r2SCAN gives neutral antisite silicon on the germanium sublattice (Si_Ge) (site 1 of 2) in PdCo7Si2Ge2 [Pm] (24-atom cell) a mean outward shift of the defect site's first shell of neighbours of -0.032 Å and a largest shift of a host atom of 0.047 Å.
PBEsol gives Mg2Hg2Se3S [Pm] (remark: doubtful) a hole mass (harmonic mean over directions) of 0.572 m_e.